Calculated properties

According to HSE06 hybrid DFT, indium replacing titanium (In_Ti) in B11 TiAg (on 1 of 16 sublattice sites) has a D(E) averaged from about 0.4 eV below to about 0.4 eV above E_F of 0.329 states/eV per atom.
According to r2SCAN meta-GGA, lead replacing gallium (Pb_Ga) in BaZn3Ga4 (P4/mmm) (on 1 of 16 sublattice sites) has a D(E) averaged from about 0.4 eV below to about 0.4 eV above E_F of 0.336 states/eV per atom.
At the mBEEF level, SrCu (P6_3/mmc) (remark: doubtful) shows a D(E) averaged from about 0.4 eV below to about 0.4 eV above E_F of 0.548 states/eV per atom.
At the DFT-LDA level, zinc replacing copper (Zn_Cu) (site 2 of 2) in BaSr3Cu2 (C2/m) (on 1 of 12 sublattice sites) shows a D(E) averaged from about 0.4 eV below to about 0.4 eV above E_F of 0.724 states/eV per atom.
At the BEEF-vdW level, vanadium replacing indium in B1 indium(II) selenide (with 6.25% vanadium) shows a D(E) averaged from about 0.4 eV below to about 0.4 eV above E_F of 0.447 states/eV per atom, a spin polarisation of the electronic states near the Fermi level of 1.37 %, a total spin moment m_s of the cell of 2.638 μ_B and a largest atomic spin magnetic moment of 2.295 μ_B.
At the WC level, Pb substituting for Ga (10-fold site) in ScPdGa4 (P21/m) (1 in 16) shows a D(E) averaged from about 0.4 eV below to about 0.4 eV above E_F of 0.338 states/eV per atom.
According to vdW-DF3-opt2, Sr2ScPt4Zn3 (P-4m2) has a D(E) averaged from about 0.4 eV below to about 0.4 eV above E_F of 0.440 states/eV per atom.
At the HSE06 hybrid DFT level, sulfur replacing oxygen (S_O) (next to 2 Ta) in Ba3Ta2TiO9 (P-3m1) (on 1 of 27 sublattice sites) shows a D(E) averaged from about 0.4 eV below to about 0.4 eV above E_F of 0.214 states/eV per atom.
According to HSE06 hybrid DFT, germanium replacing antimony (Ge_Sb) (4-fold site) in Sr2Ag4BiSb3 (P-4m2) (on 1 of 12 sublattice sites) has a D(E) averaged from about 0.4 eV below to about 0.4 eV above E_F of 0.205 states/eV per atom.
At the TM level, a neutral Rh-on-La antisite (9-fold site) in La8RhGe5 (I-4) (28-atom cell) shows a D(E) averaged from about 0.4 eV below to about 0.4 eV above E_F of 0.677 states/eV per atom.
At the r2SCAN+SOC level, calcium replacing strontium (Ca_Sr) in Sr2PtNSb (P4/mmm) (on 1 of 12 sublattice sites) shows a D(E) averaged from about 0.4 eV below to about 0.4 eV above E_F of 0.269 states/eV per atom.
At the DFT (PBEsol) level, neutral nickel on the scandium site (Ni_Sc) in Sc2NiAl8 (P4/mmm) (44 atoms per supercell) shows a D(E) averaged from about 0.4 eV below to about 0.4 eV above E_F of 0.342 states/eV per atom.
According to HISS, Gd substituting for La in La2Ir4GaSi3 (C222) (1 in 6) has a D(E) averaged from about 0.4 eV below to about 0.4 eV above E_F of 0.416 states/eV per atom, a spin polarisation of the electronic states near the Fermi level of -1.75 %, a total spin moment m_s of the cell of 7.575 μ_B and a largest atomic spin magnetic moment of 7.143 μ_B.
According to r2SCAN+D3(BJ)-ATM, Ta4WRu3 (I4/mmm) has a D(E) averaged from about 0.4 eV below to about 0.4 eV above E_F of 0.806 states/eV per atom.
At the r2SCAN meta-GGA level, a substitutional copper impurity (Cu_Pd) in face-centered cubic palladium (on 1 of 27 sublattice sites) shows a D(E) averaged from about 0.4 eV below to about 0.4 eV above E_F of 1.659 states/eV per atom.
According to BLYP, SnSi4CGe4 (I-4m2) has a D(E) averaged from about 0.4 eV below to about 0.4 eV above E_F of 0.157 states/eV per atom.
At the DFT (PBEsol) level, zinc replacing germanium (Zn_Ge) (9-fold site) in Sr2Au2Ge3 (P2_1/m) (on 1 of 12 sublattice sites) shows a D(E) averaged from about 0.4 eV below to about 0.4 eV above E_F of 0.357 states/eV per atom.
At the r2SCAN meta-GGA level, neutral gold on the antimony site (Au_Sb) (site 3 of 3) in Au5Sb3 (Pmm2) (32 atoms per supercell) (remark: doubtful) shows a D(E) averaged from about 0.4 eV below to about 0.4 eV above E_F of 0.318 states/eV per atom.
According to r2SCAN+D4+SOC, Ag5In (R32) has a D(E) averaged from about 0.4 eV below to about 0.4 eV above E_F of 0.253 states/eV per atom.
According to BEEF-vdW, the neutral cobalt vacancy (V_Co) in Ti4CoBi2 (C2/c) (28 atoms per supercell) has a D(E) averaged from about 0.4 eV below to about 0.4 eV above E_F of 1.145 states/eV per atom.
At the r2SCAN-L level, Ca4FePtO8 (Cmmm) shows a D(E) averaged from about 0.4 eV below to about 0.4 eV above E_F of 0.196 states/eV per atom, a spin polarisation of the electronic states near the Fermi level of -9.37 % and a largest atomic spin magnetic moment of 3.024 μ_B.
At the r2SCAN meta-GGA level, Ti10PdPt (C2/m) shows a D(E) averaged from about 0.4 eV below to about 0.4 eV above E_F of 1.284 states/eV per atom, a shear modulus (VRH average) of 42.64 GPa, a Hill Young's modulus E_H of 115.7 GPa, a highest phonon frequency at q = 0 for the cell used in the calculation of 280.7 cm-1, a ν_VRH of 0.357 and a polycrystalline longitudinal sound velocity of 5.396 km/s.
According to AM05, Nb2WSi4Ge2 (C2) has a D(E) averaged from about 0.4 eV below to about 0.4 eV above E_F of 0.324 states/eV per atom.
According to rev-vdW-DF2, Al substituting for Si (site 7 of 8) in RuCoNi6Si8 (Pm) (1 in 16) has a D(E) averaged from about 0.4 eV below to about 0.4 eV above E_F of 0.288 states/eV per atom.
At the HSE06 hybrid DFT level, Sc5Ga2Te (Fmmm) shows a D(E) averaged from about 0.4 eV below to about 0.4 eV above E_F of 0.742 states/eV per atom.
At the DFT-LDA level, ScZn2Ga (P4/mmm) shows a D(E) averaged from about 0.4 eV below to about 0.4 eV above E_F of 0.564 states/eV per atom.
According to HSE06 hybrid DFT, Al2C (P63/mmc) has a D(E) averaged from about 0.4 eV below to about 0.4 eV above E_F of 0.020 states/eV per atom.
According to BEEF-vdW, Mn substituting for Ta in Ta2V3Ni (R-3m) (1 in 8) has a D(E) averaged from about 0.4 eV below to about 0.4 eV above E_F of 1.125 states/eV per atom, a spin polarisation of the electronic states near the Fermi level of -1.45 %, a total spin moment m_s of the cell of 2.594 μ_B and a largest atomic spin magnetic moment of 2.817 μ_B.
At the r2SCAN meta-GGA level, vanadium replacing manganese in MnCu2Ga (Fm-3m) (on 1 of 8 sublattice sites) shows a D(E) averaged from about 0.4 eV below to about 0.4 eV above E_F of 0.338 states/eV per atom, a spin polarisation of the electronic states near the Fermi level of -5.29 %, a total spin moment m_s of the cell of 29.84 μ_B and a largest atomic spin magnetic moment of 3.957 μ_B.
According to r2SCAN meta-GGA, Ti4Ni3Ag5Al4 (P-43m) has a D(E) averaged from about 0.4 eV below to about 0.4 eV above E_F of 0.478 states/eV per atom and an excess enthalpy over a mechanical mixture of Fm-3m TiAg2Al and Fm-3m TiNi2Al of 54.92 meV per atom.
According to r2SCAN meta-GGA, oxygen replacing nitrogen (O_N) (site 2 of 4) in Zr2Ti4NbN7 (R-3m) (with 4.76% oxygen) has a D(E) averaged from about 0.4 eV below to about 0.4 eV above E_F of 0.390 states/eV per atom.
At the DFT (PBEsol) level, IrWO5 (Amm2) shows a D(E) averaged from about 0.4 eV below to about 0.4 eV above E_F of 0.265 states/eV per atom.